With a collision-limit estimate on ωB97M-V//PBE0-D3(BJ), we obtain for the gas-phase reaction ZrF4(OH2) → ZrF4 + H2O (remark: not checked against measurements) a log10 of the upper limit to the high-pressure-limit rate constant (s⁻¹) at 200 °C of 8.5, a log10 of the upper limit to the high-pressure-limit rate constant (s⁻¹) at 300 °C of 9.8 and a log10 of the upper limit to the high-pressure-limit rate constant (s⁻¹) at 400 °C of 10.6.
Calculations on the gas-phase reaction GaH2(OEt) → GaH2 + OEt with a collision-limit estimate on ωB97M(2)//PBE0-D3(BJ) (remark: not checked against measurements) yield a log10 of the upper limit to the high-pressure-limit rate constant (s⁻¹) at 200 °C of -25.5, a log10 of the upper limit to the high-pressure-limit rate constant (s⁻¹) at 300 °C of -17.8 and a log10 of the upper limit to the high-pressure-limit rate constant (s⁻¹) at 400 °C of -12.4.
With a collision-limit estimate on ωB97M(2)//PBE0-D3(BJ), we obtain for the gas-phase reaction PtMe2(cod) → PtMe2 + cod (cod: 1,5-cyclooctadiene) (remark: not checked against measurements) a log10 of the upper limit to the high-pressure-limit rate constant (s⁻¹) at 200 °C of -8.2, a log10 of the upper limit to the high-pressure-limit rate constant (s⁻¹) at 300 °C of -3.2 and a log10 of the upper limit to the high-pressure-limit rate constant (s⁻¹) at 400 °C of 0.2.
With a collision-limit estimate on ωB97M-V//PBE0-D3(BJ), we obtain for the gas-phase reaction WCl3(NMe2)3 → WCl3(NMe2)2 + NMe2 (remark: not checked against measurements; unsure, as CCSD(T) disagrees) a log10 of the upper limit to the high-pressure-limit rate constant (s⁻¹) at 200 °C of 0.4, a log10 of the upper limit to the high-pressure-limit rate constant (s⁻¹) at 300 °C of 3.9 and a log10 of the upper limit to the high-pressure-limit rate constant (s⁻¹) at 400 °C of 6.3.
With a collision-limit estimate on ωB97M(2)//PBE0-D3(BJ), we obtain for the gas-phase reaction SiCpCl3 → SiCpCl2 + Cl (remark: not checked against measurements) a log10 of the upper limit to the high-pressure-limit rate constant (s⁻¹) at 200 °C of -34.1, a log10 of the upper limit to the high-pressure-limit rate constant (s⁻¹) at 300 °C of -25.1 and a log10 of the upper limit to the high-pressure-limit rate constant (s⁻¹) at 400 °C of -18.9.
With a collision-limit estimate on ωB97M-V//PBE0-D3(BJ), we obtain for the gas-phase reaction GaH2(CF3) → GaH2 + CF3 (remark: not checked against measurements) a log10 of the upper limit to the high-pressure-limit rate constant (s⁻¹) at 200 °C of -16.9, a log10 of the upper limit to the high-pressure-limit rate constant (s⁻¹) at 300 °C of -10.9 and a log10 of the upper limit to the high-pressure-limit rate constant (s⁻¹) at 400 °C of -6.7.
Calculations on the gas-phase reaction SEt2 → SEt + Et with a collision-limit estimate on ωB97M(2)//PBE0-D3(BJ) (remark: not checked against measurements) yield a log10 of the upper limit to the high-pressure-limit rate constant (s⁻¹) at 200 °C of -13.6, a log10 of the upper limit to the high-pressure-limit rate constant (s⁻¹) at 300 °C of -7.7 and a log10 of the upper limit to the high-pressure-limit rate constant (s⁻¹) at 400 °C of -3.6.
Calculations on the gas-phase reaction [In(OEt)]2 → 2 In(OEt) with a collision-limit estimate on CCSD(T)//PBE0-D3(BJ) (remark: not checked against measurements) yield a log10 of the upper limit to the high-pressure-limit rate constant (s⁻¹) at 200 °C of 1.2, a log10 of the upper limit to the high-pressure-limit rate constant (s⁻¹) at 300 °C of 4.3 and a log10 of the upper limit to the high-pressure-limit rate constant (s⁻¹) at 400 °C of 6.4.
Calculations on the gas-phase reaction As(SiMe3)Cl2 → AsCl2 + SiMe3 with a collision-limit estimate on PBE0-D3(BJ) (remark: not checked against measurements) yield a log10 of the upper limit to the high-pressure-limit rate constant (s⁻¹) at 200 °C of -9.4, a log10 of the upper limit to the high-pressure-limit rate constant (s⁻¹) at 300 °C of -4.4 and a log10 of the upper limit to the high-pressure-limit rate constant (s⁻¹) at 400 °C of -1.0.
With a collision-limit estimate on r²SCAN-D4//PBE0-D3(BJ), we obtain for the gas-phase reaction SbH2F → SbH2 + F (remark: not checked against measurements) a log10 of the upper limit to the high-pressure-limit rate constant (s⁻¹) at 200 °C of -29.9, a log10 of the upper limit to the high-pressure-limit rate constant (s⁻¹) at 300 °C of -21.8 and a log10 of the upper limit to the high-pressure-limit rate constant (s⁻¹) at 400 °C of -16.1.
With a collision-limit estimate on r²SCAN-D4//PBE0-D3(BJ), we obtain for the gas-phase reaction GaMe3(SMe2) → GaMe3 + Me2S (remark: not checked against measurements) a log10 of the upper limit to the high-pressure-limit rate constant (s⁻¹) at 200 °C of 11.3, a log10 of the upper limit to the high-pressure-limit rate constant (s⁻¹) at 300 °C of 12.3 and a log10 of the upper limit to the high-pressure-limit rate constant (s⁻¹) at 400 °C of 13.0.
Calculations on the gas-phase reaction AsCl2(OiPr) → AsCl2 + OiPr with a collision-limit estimate on PBE0-D3(BJ) (remark: not checked against measurements) yield a log10 of the upper limit to the high-pressure-limit rate constant (s⁻¹) at 200 °C of -13.5, a log10 of the upper limit to the high-pressure-limit rate constant (s⁻¹) at 300 °C of -7.6 and a log10 of the upper limit to the high-pressure-limit rate constant (s⁻¹) at 400 °C of -3.5.
With a collision-limit estimate on ωB97M(2)//PBE0-D3(BJ), we obtain for the gas-phase reaction WOCl4(PH3) → WOCl4 + PH3 (remark: not checked against measurements) a log10 of the upper limit to the high-pressure-limit rate constant (s⁻¹) at 200 °C of 12.5.
With a collision-limit estimate on ωB97M(2)//PBE0-D3(BJ), we obtain for the gas-phase reaction Zr(allyl)(NMe2)3 → Zr(NMe2)3 + allyl (remark: not checked against measurements) a log10 of the upper limit to the high-pressure-limit rate constant (s⁻¹) at 200 °C of -11.5, a log10 of the upper limit to the high-pressure-limit rate constant (s⁻¹) at 300 °C of -6.2 and a log10 of the upper limit to the high-pressure-limit rate constant (s⁻¹) at 400 °C of -2.5.
Calculations on the gas-phase reaction Y(iPr-amd)3 → Y(iPr-amd)2 + iPr-amd (iPr-amd: N,N'-diisopropylacetamidinato) with a collision-limit estimate on ωB97M(2)//PBE0-D3(BJ) (remark: not checked against measurements; the functionals disagree widely) yield a log10 of the upper limit to the high-pressure-limit rate constant (s⁻¹) at 200 °C of -33.9, a log10 of the upper limit to the high-pressure-limit rate constant (s⁻¹) at 300 °C of -24.1 and a log10 of the upper limit to the high-pressure-limit rate constant (s⁻¹) at 400 °C of -17.2.
Calculations on the gas-phase reaction BCl2I → BClI + Cl with a collision-limit estimate on ωB97M-V//PBE0-D3(BJ) (remark: not checked against measurements) yield a log10 of the upper limit to the high-pressure-limit rate constant (s⁻¹) at 200 °C of -37.5, a log10 of the upper limit to the high-pressure-limit rate constant (s⁻¹) at 300 °C of -28.0 and a log10 of the upper limit to the high-pressure-limit rate constant (s⁻¹) at 400 °C of -21.3.
With a collision-limit estimate on ωB97M(2)//PBE0-D3(BJ), we obtain for the gas-phase reaction BBr3(NH3) → BBr3 + NH3 (remark: not checked against measurements) a log10 of the upper limit to the high-pressure-limit rate constant (s⁻¹) at 200 °C of 5.4, a log10 of the upper limit to the high-pressure-limit rate constant (s⁻¹) at 300 °C of 7.6 and a log10 of the upper limit to the high-pressure-limit rate constant (s⁻¹) at 400 °C of 9.1.
With a collision-limit estimate on ωB97M-V//PBE0-D3(BJ), we obtain for the gas-phase reaction TiCl3(OMe) → TiCl3 + OMe (remark: not checked against measurements; unsure, as CCSD(T) disagrees) a log10 of the upper limit to the high-pressure-limit rate constant (s⁻¹) at 200 °C of -21.9, a log10 of the upper limit to the high-pressure-limit rate constant (s⁻¹) at 300 °C of -14.8 and a log10 of the upper limit to the high-pressure-limit rate constant (s⁻¹) at 400 °C of -9.8.
With a collision-limit estimate on r²SCAN-D4//PBE0-D3(BJ), we obtain for the gas-phase reaction GaMe2(iPr) → GaMe2 + iPr (remark: not checked against measurements) a log10 of the upper limit to the high-pressure-limit rate constant (s⁻¹) at 200 °C of -8.3, a log10 of the upper limit to the high-pressure-limit rate constant (s⁻¹) at 300 °C of -3.5 and a log10 of the upper limit to the high-pressure-limit rate constant (s⁻¹) at 400 °C of -0.2.
Calculations on the gas-phase reaction In(mmp) → In + mmp (mmp: 1-methoxy-2-methyl-2-propoxo) with a collision-limit estimate on ωB97M(2)//PBE0-D3(BJ) (remark: not checked against measurements; spin-orbit coupling is treated only roughly) yield a log10 of the upper limit to the high-pressure-limit rate constant (s⁻¹) at 200 °C of -24.7, a log10 of the upper limit to the high-pressure-limit rate constant (s⁻¹) at 300 °C of -17.5 and a log10 of the upper limit to the high-pressure-limit rate constant (s⁻¹) at 400 °C of -12.4.
Calculations on the gas-phase reaction Pd(allyl)(hfac) → Pd(hfac) + allyl (hfac: hexafluoroacetylacetonato) with a collision-limit estimate on CCSD(T)//PBE0-D3(BJ) (remark: not checked against measurements; the program warned about an electronic state) yield a log10 of the upper limit to the high-pressure-limit rate constant (s⁻¹) at 200 °C of -14.8, a log10 of the upper limit to the high-pressure-limit rate constant (s⁻¹) at 300 °C of -8.7 and a log10 of the upper limit to the high-pressure-limit rate constant (s⁻¹) at 400 °C of -4.4.
Calculations on the gas-phase reaction SnCl3(NMe2) → SnCl3 + NMe2 with a collision-limit estimate on CCSD(T)//PBE0-D3(BJ) (remark: not checked against measurements) yield a log10 of the upper limit to the high-pressure-limit rate constant (s⁻¹) at 200 °C of -8.7, a log10 of the upper limit to the high-pressure-limit rate constant (s⁻¹) at 300 °C of -3.8 and a log10 of the upper limit to the high-pressure-limit rate constant (s⁻¹) at 400 °C of -0.3.
With a collision-limit estimate on r²SCAN-D4//PBE0-D3(BJ), we obtain for the gas-phase reaction BMe2(NEtMe) → BMe(NEtMe) + Me (remark: not checked against measurements) a log10 of the upper limit to the high-pressure-limit rate constant (s⁻¹) at 200 °C of -24.2, a log10 of the upper limit to the high-pressure-limit rate constant (s⁻¹) at 300 °C of -16.7 and a log10 of the upper limit to the high-pressure-limit rate constant (s⁻¹) at 400 °C of -11.4.
With a collision-limit estimate on ωB97M(2)//PBE0-D3(BJ), we obtain for the gas-phase reaction HfBr → Hf + Br (remark: not checked against measurements; spin-orbit coupling is treated only roughly) a log10 of the upper limit to the high-pressure-limit rate constant (s⁻¹) at 200 °C of -29.7, a log10 of the upper limit to the high-pressure-limit rate constant (s⁻¹) at 300 °C of -22.0 and a log10 of the upper limit to the high-pressure-limit rate constant (s⁻¹) at 400 °C of -16.6.
With a collision-limit estimate on ωB97M(2)//PBE0-D3(BJ), we obtain for the gas-phase reaction SiH3(OPh) → SiH3 + OPh (remark: not checked against measurements) a log10 of the upper limit to the high-pressure-limit rate constant (s⁻¹) at 200 °C of -24.6, a log10 of the upper limit to the high-pressure-limit rate constant (s⁻¹) at 300 °C of -17.1 and a log10 of the upper limit to the high-pressure-limit rate constant (s⁻¹) at 400 °C of -11.8.
With a collision-limit estimate on ωB97M-V//PBE0-D3(BJ), we obtain for the gas-phase reaction ZnMePh → ZnMe + Ph (remark: not checked against measurements) a log10 of the upper limit to the high-pressure-limit rate constant (s⁻¹) at 200 °C of -19.6, a log10 of the upper limit to the high-pressure-limit rate constant (s⁻¹) at 300 °C of -12.9 and a log10 of the upper limit to the high-pressure-limit rate constant (s⁻¹) at 400 °C of -8.2.
With a collision-limit estimate on ωB97M(2)//PBE0-D3(BJ), we obtain for the gas-phase reaction W(NtBu)2(NH2)2 → W(NtBu)2(NH2) + NH2 (remark: not checked against measurements) a log10 of the upper limit to the high-pressure-limit rate constant (s⁻¹) at 200 °C of -25.5, a log10 of the upper limit to the high-pressure-limit rate constant (s⁻¹) at 300 °C of -17.9 and a log10 of the upper limit to the high-pressure-limit rate constant (s⁻¹) at 400 °C of -12.5.
With a collision-limit estimate on CCSD(T)//PBE0-D3(BJ), we obtain for the gas-phase reaction CuCp(PF3) → CuCp + PF3 (remark: not checked against measurements) a log10 of the upper limit to the high-pressure-limit rate constant (s⁻¹) at 200 °C of -2.5, a log10 of the upper limit to the high-pressure-limit rate constant (s⁻¹) at 300 °C of 1.3 and a log10 of the upper limit to the high-pressure-limit rate constant (s⁻¹) at 400 °C of 3.9.
Calculations on the gas-phase reaction SnF3Cl → SnF2Cl + F with a collision-limit estimate on PBE0-D3(BJ) (remark: not checked against measurements) yield a log10 of the upper limit to the high-pressure-limit rate constant (s⁻¹) at 200 °C of -30.0, a log10 of the upper limit to the high-pressure-limit rate constant (s⁻¹) at 300 °C of -21.7 and a log10 of the upper limit to the high-pressure-limit rate constant (s⁻¹) at 400 °C of -15.8.
With a collision-limit estimate on CCSD(T)//PBE0-D3(BJ), we obtain for the gas-phase reaction ZrCl2(NMe2)2 → ZrCl(NMe2)2 + Cl (remark: not checked against measurements) a log10 of the upper limit to the high-pressure-limit rate constant (s⁻¹) at 200 °C of -38.6, a log10 of the upper limit to the high-pressure-limit rate constant (s⁻¹) at 300 °C of -29.0 and a log10 of the upper limit to the high-pressure-limit rate constant (s⁻¹) at 400 °C of -22.2.
With a collision-limit estimate on CCSD(T)//PBE0-D3(BJ), we obtain for the gas-phase reaction TeCl(NiPr2) → TeCl + NiPr2 (remark: not checked against measurements; spin-orbit coupling is treated only roughly) a log10 of the upper limit to the high-pressure-limit rate constant (s⁻¹) at 200 °C of -3.2, a log10 of the upper limit to the high-pressure-limit rate constant (s⁻¹) at 300 °C of 0.7 and a log10 of the upper limit to the high-pressure-limit rate constant (s⁻¹) at 400 °C of 3.4.
With a collision-limit estimate on PBE0-D3(BJ), we obtain for the gas-phase reaction ZrF(OH)3 → Zr(OH)3 + F (remark: not checked against measurements) a log10 of the upper limit to the high-pressure-limit rate constant (s⁻¹) at 200 °C of -53.1, a log10 of the upper limit to the high-pressure-limit rate constant (s⁻¹) at 300 °C of -41.0 and a log10 of the upper limit to the high-pressure-limit rate constant (s⁻¹) at 400 °C of -32.5.